Simulation summary

Crystal; Symmetry; Case; Theory; Remark; Result; observed
S1 Se1 Zn2; #160; -; PBE+D3; -; volume 21.5 Å³/atom; -
Ge3 Li1 Sr2; #58; -3% [010] uniaxial strain; PBE; -; density of states within about 0.4 eV of the Fermi level 0.237 states/eV per atom; -
η2-AlCu; -; -; LDA; -; "density of states within about 0.2 eV of the Fermi level 0.199 states/eV per atom; energy relative to the P-1 structure -0.98 meV/atom"; -
C5 Si1 Sn2; #160; -; PET-OMAD-S (machine-learned potential); without LO-TO splitting; highest zone-center phonon frequency 1134 cm-1; -
α-Ti₃C₂Al; -; -; PBEsol; -; density of states within about 0.4 eV of the Fermi level 0.316 states/eV per atom; -
spinel cadmium aluminate; -; -; PBE; -; "density 5.025 g/cm³; mean distance to the nearest neighbour 1.986 Å; lattice constant a 8.477 Å; mean distance from the Al site to its 6 nearest neighbours 1.961 Å"; -
alpha-quartz germanium dioxide; #154; external pressure of 4.5 GPa; PBEsol; -; "lattice constant a 4.771 Å; lattice constant c 5.600 Å; density 4.720 g/cm³; change in volume -9.907 %"; "GeO2 (hexagonal, P3121) at ambient pressure: density 4.25 g/cm³ (298 K); GeO2 (quartz type, P3121) at ambient pressure: a = 4.972, c = 5.648 Å"
Cs2HgGeBr6; P4/mmm; -2% biaxial strain in the (001) plane; PBEsol; -; volume 32.6 Å³/atom; -
Al1 Co1 Mn1 Nb1; #216; (001) plane strained biaxially by -0.5%; r²SCAN; -; lowest optical phonon at the zone centre (negative if imaginary) 235.8 cm⁻¹; -
Ir1 Ni3 Si4; #9; uniaxially strained by +1.6% along [001], zero transverse strain; GFN1-xTB (tight binding); -; "energy relative to the unstrained cell 2.205 meV/atom; uniaxial stress, positive in tension 2.555 GPa"; -
Pb7 S4 Se3; #166; -1% [112̄0] uniaxial strain; LAK; -; theoretical smallest direct gap 0.905 eV; -
VPtNi; Imm2; -1% uniaxial strain along [100]; LDA; -; "density of states within about 0.2 eV of the Fermi level 0.765 states/eV per atom; mean Fermi velocity 3.791 10⁵ m/s"; -